DFT results

tetragonal Ac2MnO2Se2 (space group P-4m2) by r²SCAN => basal-plane hole effective mass 2.1 m_0, effective mass of holes in the c direction 5.9 m_0
rhombohedral BrHSeZr (space group R3m) by r2SCAN+rVV10 => basal-plane hole effective mass 0.59 m_0, effective mass of holes in the c direction 2.5 m_0